HfSnS2Se2 [Pm], 2D form, 1-layer slab / LDA / cleavage energy: 0.26 J/m²
GeSb2Se2Te2 [R3m], sheet, 1 layer / LDA / cleavage energy: 0.42 J/m²
In2GaSe3 [P1], 2D form, 2-layer / r2SCAN+D3(BJ) / cleavage energy: 0.26 J/m²
TaSnS3Se [Pm], 2D form, 2-layer / r2SCAN+D3(BJ) / cleavage energy: 0.35 J/m²
PbSeO3 [P21/m], 2D form, 2-layer / vdW-DF2 / cleavage energy: 1.00 J/m²
PtS2 [P-3m1], 2D form, 2-layer / PW91 (remark: doubtful: it includes the strain energy of another functional's geometry) / cleavage energy: -0.22 J/m²
SnO [Pbcm], 2D form, 1-layer slab / rev-vdW-DF2 / cleavage energy: 0.33 J/m²
Hf2SnS3Se3 [Cm], 2D form, 1-layer slab / PBE+D3(BJ) / cleavage energy: 0.37 J/m²
TiSnS4 [C2/m], 2D form, 2-layer / LDA / cleavage energy: 0.34 J/m²
HfSeTe [P3m1], sheet, 3 layers / SCAN (remark: doubtful: it includes the strain energy of another functional's geometry) / cleavage energy: 0.03 J/m²
BiNbS2Se2 [Pm], sheet, 2 layers / PET-OMat-S+D3(BJ) (machine-learned potential) / cleavage energy: 0.38 J/m²
ZrNCl [R-3m], 2D form, 1-layer slab / PET-MAD-S 1.6+D3(BJ) (machine-learned potential) / cleavage energy: 0.26 J/m²